According to DFT (r2SCAN), AgVF6 (R-3) has a net magnetic moment μ of 0.00 μB/atom.
According to DFT (r2SCAN), ScCo4B4 (P2/c) (remark: the magnetic order is undecided) has a net magnetic moment μ of 0.00 μB/atom.